compound & system & theory & remark & result \\
\hline
amorphous indium gallium zinc oxide with an atomic ratio of In:Ga:Zn = 3:1:1 & H atom (neighbours Zn at 1.93 Å (which has 3 O), In at 1.94 Å (4 O); nearest O at 2.74 and 2.81 Å) at an O vacancy holding one H (charge +1; as H on metal; the missing O was bonded to 2 In and 2 Zn; nearest metals Zn at 2.0 Å, In at 2.1 Å, In at 2.4 Å, Zn at 2.6 Å and Zn at 3.1 Å) & LAK on r2SCAN geometries & such values missed their lab check, which had only other elements; a learned potential made the glass; the sign means little, as η is near 1 & C_Q(²H) 0.030 MHz; EFG tensor asymmetry 0.94 \\
a-Si$_3$N$_4$ surface bearing 4.3 NH$_2$ groups and 4.3 NH groups per nm² & reaction N-H* + MoCl5 → N-MoCl4* + HCl at a full inhibitor layer of acetic acid (bound by AcOH + NH2* → C2H3O2* + NH3; 4.3 per nm²), A = 1.16 nm², P = 10 Pa & transition-state theory on HSE06-D3(BJ)//r2SCAN+rVV10 & not checked against measurements; a higher saddle may lie on the way; from a constrained structure, not a true saddle; its edge-sharing tetrahedra may be unusually reactive; one patch of a glass that a learned potential made; the by-product is still bonded; the slab has a lower form; with estimated vibrations & log10(k_−1/s⁻¹) for the reverse step at 400 °C 9.3 \\
gas-phase ion-pair formation e⁻ + SiH2(iPr) → SiH(iPr)⁺ + H⁻ + e⁻ & - & CCSD(T)//ωB97X-D3(BJ) & not checked against measurements & thermochemical onset at 0 K 10.13 eV \\
gaseous GeCl(NEtMe) & name: chloro(ethylmethylamido)germanium & ωB97M-V//ωB97X-D3(BJ) & not checked against measurements & AIE 8.25 eV \\
sapphire (Al$_2$O$_3$) & Er substitutional on Al, neutral point defects, number density 1·10²⁰ cm⁻³ & PBEsol (partly with r2SCAN force constants) + T-matrix and Boltzmann transport & the same calculation in r2SCAN missed its lab check & average phonon-defect relaxation rate 1/τ at 2 THz, mass mismatch only 3.7 ns⁻¹; average phonon-defect relaxation rate 1/τ at 3 THz, mass mismatch only 55 ns⁻¹; average phonon-defect relaxation rate 1/τ at 4 THz, mass mismatch only 500 ns⁻¹; average phonon-defect relaxation rate 1/τ at 6 THz, mass mismatch only 83 ns⁻¹; average phonon-defect relaxation rate 1/τ at 8 THz, mass mismatch only 67 ns⁻¹; average phonon-defect relaxation rate 1/τ at 12 THz, mass mismatch only 39 ns⁻¹ \\
gaseous Co(O2CH)2 & name: bis(formato)cobalt & ωB97M-V//ωB97X-D3(BJ) & - & ground state multiplicity M 4 \\
SnO$_2$(110) (rutile, fluorinated, F coverage 9.3 nm⁻²) & reaction Sn(hfac)2* + F* + Hhfac(g) → Sn(hfac)3* + HF(g) at a top Sn atom (originally bonded to 5 O and 1 F), 1.29 nm² supercell & RPBE//r2SCAN+rVV10 & not checked against measurements; a state may be metastable; crowded by its periodic images; sensitive to the slab's thickness & reaction energy of the ligand's uptake 1.36 eV \\
NH$_2$-terminated α-cristobalite SiO$_2$(101) surface (4.9 groups per nm²) & reaction N-H* + Zr(NMe2)4 → N-Zr(NMe2)3* + HNMe2 (first ligand exchange), 1.63 nm² supercell & r2SCAN+rVV10 & the surface is metastable, as it has a lower form & TS distance between the H and N atoms that become bonded 1.35 angstrom; TS distance between the Zr and N atoms that become bonded 2.40 angstrom; transition-state interatomic distance of the N–H bond broken in the reaction 1.25 angstrom; transition-state interatomic distance of the Zr–N bond broken in the reaction 2.28 angstrom; lower bound on the imaginary frequency of the transition state 1037 cm^-1 \\